Computed values

According to PBEsol, PtAl2In2Ga (P-4m2) has a DOS within ~0.4 eV of E$_{F}$ of 0.304 states/eV per atom, a polycrystalline shear modulus in the Voigt-Reuss-Hill approximation of 24.03 GPa, a modulus of elasticity (Hill average) of 65.54 GPa, an enthalpy of mixing ΔH$_{mix}$ from the P4/mmm end members PtAl$_{4}$Ga and PtIn$_{4}$Ga of 61.75 meV atom⁻¹, a Poisson's ratio (Voigt–Reuss–Hill average) of 0.364 and a polycrystalline P-wave velocity of 3.867 km s⁻¹.
According to HSE06, a neutral B-on-Ga antisite in Sc2Rh5GaB2 (P4/mbm) (40-atom cell) has a DOS within ~0.4 eV of E$_{F}$ of 0.217 states/eV per atom.
At the PBEsol level, Ga$_{10}$RhIr$_{3}$Ba$_{2}$ (#8) shows a DOS within ~0.4 eV of E$_{F}$ of 0.449 states/eV per atom.
At the r²SCAN level, Rh substituting for Ge in Mn2CoGe (F-43m) (1 in 8) shows a DOS within ~0.4 eV of E$_{F}$ of 0.470 states/eV per atom, a near-E$_{F}$ spin polarization of -3.47 %, a total spin magnetic moment of the cell of 67.14 μ_B and a largest on-site spin moment of 3.674 μ_B.
According to r2SCAN+rVV10, MoSrF$_{6}$ (#148) has a DOS within ~0.4 eV of E$_{F}$ of 0.460 states/eV per atom, a near-E$_{F}$ spin polarization of 100 % and a largest on-site spin moment of 1.292 μ_B.
According to r2SCAN+D3(BJ), neutral interstitial S in ZrHf$_{3}$S$_{5}$Te$_{3}$ (#156) (48-site supercell) has a DOS within ~0.4 eV of E$_{F}$ of 0.185 states/eV per atom.
According to LDA, Mo$_{2}$W$_{3}$Nb$_{2}$ (#166) has a DOS within ~0.4 eV of E$_{F}$ of 0.473 states/eV per atom.
According to vdW-DF-C09, a neutral Si vacancy defect (3-fold site) in Sc$_{3}$Si$_{5}$ (#157) (24-site supercell) has a DOS within ~0.4 eV of E$_{F}$ of 0.408 states/eV per atom.
At the HSE06 level, a neutral C interstitial in Zr4N3 (I4/mmm) (35-atom cell) shows a DOS within ~0.4 eV of E$_{F}$ of 0.321 states/eV per atom.
According to HSE06, SnSi$_{3}$C$_{2}$Ge$_{2}$ (#42) has a DOS within ~0.4 eV of E$_{F}$ of 0.215 states/eV per atom.
According to r²SCAN, a neutral Cu vacancy defect in CuAg$_{8}$ (#164) (36-site supercell) has a DOS within ~0.4 eV of E$_{F}$ of 0.263 states/eV per atom.
According to r2SCAN+SOC, a Ga-on-Rh substitution in RhCaN (#131) (1 out of 8) has a DOS within ~0.4 eV of E$_{F}$ of 0.412 states/eV per atom.
At the MS-B86bl level, Ag$_{2}$YLa (#225) shows a DOS within ~0.4 eV of E$_{F}$ of 0.859 states/eV per atom.
According to r2SCAN+rVV10+SOC, A15 IrNb$_{3}$ has a DOS within ~0.4 eV of E$_{F}$ of 0.663 states/eV per atom.
At the r2SCAN+SOC level, a Cd-on-Ga substitution in GaNb$_{2}$C (#166) (1 out of 7) shows a DOS within ~0.4 eV of E$_{F}$ of 0.427 states/eV per atom.
At the WC level, Co4Fe3Ni (P-6m2) shows a DOS within ~0.4 eV of E$_{F}$ of 1.317 states/eV per atom, a near-E$_{F}$ spin polarization of -35.49 % and a largest on-site spin moment of 2.383 μ_B.
At the SG4 level, ordered Ta$_{0.25}$Nb$_{0.75}$Mo (#10) shows a DOS within ~0.4 eV of E$_{F}$ of 0.726 states/eV per atom.
At the PBEsol+SOC level, AlCu$_{3}$Ni (#8) shows a DOS within ~0.4 eV of E$_{F}$ of 0.602 states/eV per atom, a largest on-site spin moment of 0.183 μ_B and a maximum absolute local orbital moment of 0.015 μ_B.
According to rVV10, P substituting for Se (site 3 of 4) in Mn3Se4Te2 (P3m1) (1 in 16) has a DOS within ~0.4 eV of E$_{F}$ of 0.568 states/eV per atom, a near-E$_{F}$ spin polarization of -0.84 %, a total spin magnetic moment of the cell of 34.93 μ_B and a largest on-site spin moment of 3.147 μ_B.
At the LDA level, an Ag-on-Pt substitution (next to 8 Pt, 2 Sb and 2 Zn) in ZnPt$_{6}$Sb (#123) (1 out of 24) shows a DOS within ~0.4 eV of E$_{F}$ of 0.467 states/eV per atom.
At the PBEsol level, a neutral Mg-on-Cu antisite defect (site 3 of 3) in Cu$_{3}$RhMg$_{4}$ (#123) (32-site supercell) shows a DOS within ~0.4 eV of E$_{F}$ of 0.396 states/eV per atom.
According to PBEsol, a Fe-on-Ir substitution in Pt$_{2}$Ir (#164) (1 out of 9) has a DOS within ~0.4 eV of E$_{F}$ of 1.309 states/eV per atom, a near-E$_{F}$ spin polarization of 2.00 %, a total spin magnetic moment of the cell of 4.32 μ_B and a largest on-site spin moment of 3.058 μ_B.
According to TM, a Cl-on-Te substitution (site 2 of 2) in Y$_{8}$As$_{3}$Te$_{4}$S (#166) (dopant: Cl, 25%) has a DOS within ~0.4 eV of E$_{F}$ of 0.408 states/eV per atom.
According to SCAN, Sr2NiSbO6 (Fm-3m) has a DOS within ~0.4 eV of E$_{F}$ of 0.153 states/eV per atom.